DFT results

When the recoil ejection of Cl from the surface of initially bare TiN(100), then modified (added Cl: 1.4 per nm²) (kick along the outward normal to the Cl atom, which has 1 Cl-Ti bond to the surface and is outermost, 0.71 nm² cell at 0 K) is calculated with r²SCAN, the Cl–Ti distance (bond to the surface, before recoil) is 2.35 Å, the Bader charge on the kicked Cl atom before the kick is -0.71 e and the mean Bader charge ⟨q_Ti⟩ of its bonding partners before the recoil is 1.89 e.